When a Ga atom (bonded to 4 O; 2.45 Å from the defect) at interstitial H (charge -1; as a hydroxyl; nearest metals Zn at 2.3 Å, Ga at 2.5 Å, Ga at 2.5 Å, Zn at 2.6 Å and Zn at 2.8 Å) in a-In–Ga–Zn–O with cation ratio In:Ga:Zn = 2:1:2 is calculated with r²SCAN (remark: not checked against measurements; a learned potential made the glass; metals trap two of the electrons, and in HSE06 such forms are almost never as stable as charge +1; without the cell's charged background, about 0.2 eV higher per unit of positive charge; with the core hole its sign may differ), the initial-state Ga 1s core-level shift (CLS) from the mean Ga binding energy in the defect-free film is 0.01 eV and the initial-state Ga 1s core-level binding energy shift relative to the same atom in the defect-free structure is 0.19 eV.
We ran r²SCAN on a Ga atom (bonded to 4 O; 2.96 Å from the defect) at an O vacancy (charge +2; the missing O was bonded to 2 In, 1 Ga and 1 Zn; nearest metals Zn at 2.2 Å, In at 2.5 Å, In at 2.6 Å, Ga at 3.0 Å and Ga at 3.3 Å) in low-density a-InGaZnO₄ (ρ = 5.53 g/cm³) (remark: not checked against measurements; a learned potential made the glass; includes a lasting rearrangement of the glass; without the cell's charged background, about 0.2 eV higher per unit of positive charge; with the core hole its sign may differ) and found that its initial-state Ga 1s core-level shift (CLS) from the mean Ga binding energy in the defect-free film is 0.47 eV and its initial-state Ga 1s core-level binding energy shift relative to the same atom in the defect-free structure is 0.20 eV.
We ran r²SCAN on a Ga atom (neighbours O at 1.83, 1.85, 1.85 and 1.90 Å; nearest metal Ga at 2.80 Å) in amorphous-phase Ga₂O₃ (defect-free quenched configuration #1) (remark: not checked against measurements; a learned potential made the glass) and found that its initial-state Ga 1s core-level shift (CLS) from the mean Ga binding energy in the defect-free film is 0.19 eV.
We ran r²SCAN on a Ga atom (bonded to 4 O; 3.10 Å from the defect) at interstitial H (charge -1; as a hydroxyl; nearest metals Ga at 2.4 Å, In at 2.8 Å, In at 2.9 Å, In at 3.1 Å and Ga at 3.1 Å) in a-In–Ga–Zn–O with cation ratio In:Ga:Zn = 3:2:1 (remark: not checked against measurements; a learned potential made the glass; metals trap two of the electrons, and in HSE06 such forms are almost never as stable as charge +1; includes a lasting rearrangement of the glass; without the cell's charged background, about 0.2 eV higher per unit of positive charge; with the core hole its sign may differ) and found that its initial-state Ga 1s core-level shift (CLS) from the mean Ga binding energy in the defect-free film is 0.26 eV and its initial-state Ga 1s core-level binding energy shift relative to the same atom in the defect-free structure is -0.01 eV.